Simulation summary

We ran HSE on BaMgFe4O7 in Cc, monoclinic and found that its net magnetic moment is 0.6 μB/atom. We ran r²SCAN on ZnAlON in Pmc21 and found that its net magnetic moment is 0.0 μB/atom. When Ag2Au3 in P4/m, tetragonal is calculated with r²SCAN, the net magnetic moment is 0.0 μB/atom. We ran r²SCAN on Ba3(BO3)2 in R-3c and found that its net magnetic moment is 0.0 μB/atom. When Bi2O2S (bismuth oxysulphide) in I4/mmm, tetragonal is calculated with r2SCAN+rVV10, the net magnetic moment is 0.0 μB/atom. When Sr(SH)I in P21/m is calculated with r2SCAN+rVV10, the net magnetic moment is 0.0 μB/atom. When ordered ZnSe0.75S0.25 in R3m, rhombohedral is calculated with HSE, the net magnetic moment is 0.0 μB/atom. When NiPdSi in P4/nmm, tetragonal is calculated with r²SCAN, the net magnetic moment is 0.0 μB/atom. When Ruddlesden-Popper Ba2ZrO4 in I4/mmm is calculated with HSE, the net magnetic moment is 0.0 μB/atom. We ran r²SCAN on LaPt3Si in P4mm, tetragonal and found that its net magnetic moment is 0.0 μB/atom. When Ca2ScRuO6 in P2_1/c, monoclinic is calculated with r²SCAN, the net magnetic moment is 0.0 μB/atom. We ran r²SCAN on Al9Si2O16(BO3) in Cm, monoclinic and found that its net magnetic moment is 0.0 μB/atom.